First-principles data

r²SCAN run on monoclinic Pd2IrCo3Y8 [Pm, No. 6] finished: average distance between Ir and its 8 nearest neighbours = 2.943 Å, average distance between Co and its 8 nearest neighbours = 2.918 Å
GGA-PBEsol run on triclinic Sn8RhIr5 [P1, No. 1] finished: average distance between Ir and its 8 nearest neighbours = 2.748 Å
r²SCAN run on monoclinic PdIrCoY4 [P2/m, No. 10] finished: average distance between Ir and its 8 nearest neighbours = 2.947 Å, average distance between Co and its 8 nearest neighbours = 2.928 Å